DFT results

low-density amorphous InGaZnO4 (5.24 g/cm³), Zn atom (bonded to 5 O; to 4 O without the defect; 2.65 Å from the defect) at interstitial H (charge -1; as a hydroxyl; nearest metals Zn at 2.7 Å, In at 2.7 Å, Ga at 3.0 Å, Ga at 3.1 Å and In at 3.2 Å) by DFT (r2SCAN) (remark: such values missed their lab check; a learned potential made the glass; metals trap two of the electrons, and in HSE06 such forms are almost never as stable as charge +1; includes a lasting rearrangement of the glass) -> quadrupole coupling C_Q of ⁶⁷Zn 26.5 MHz, field-gradient asymmetry η 0.64
alpha-trisilicon tetranitride, As_i defect by hybrid DFT (HSE06) (remark: a lower state may be missing; this method missed its lab check on levels) -> emission width at 300 K (hole capture at charge -1) 0.70 eV
amorphous TiO2 film surface with an areal OH density of 4.1/nm², reaction C6H6N* + H2O → aniline + OH* at a full inhibitor layer of aniline (bound by aniline + OH* → C6H6N* + H2O; 2.7 per nm²), cell footprint 1.46 nm², gas pressure set to 10 Pa by transition-state theory on r2SCAN+rVV10 (remark: this method missed its lab check on layers' densities and losses; a lower path may exist; one patch of a glass that a learned potential made) -> Arrhenius activation energy of the reaction from the adsorbed state (250 °C) 0.44 eV, log10 of the prefactor of the reaction from the adsorbed state in s⁻¹ (250 °C) 12.6, log10 of the rate constant of the reaction from the adsorbed state in s⁻¹ (250 °C) 8.3, log10 of the reverse rate constant in s⁻¹ (250 °C) 5.5, log10 of the reaction probability per collision (250 °C) -1.7
surface reaction CH3N(C)CH3_ads → CH3N(C)CH2_ads + H_ads on CoAl(110), Al/Co termination by rev-vdW-DF2 (remark: not checked against measurements) -> reaction energy (each species adsorbed separately) 0.31 eV